First-principles data

When In2TeSe (Fmmm) is calculated with mBJ, the hole mass (harmonic mean over directions) is 0.362 m_e. We ran DFT-PBEsol on BaSrYNbO₆ (I4̄) (remark: doubtful: two programs disagree under PBEsol) and found that its hole mass (harmonic mean over directions) is 3.568 m_e.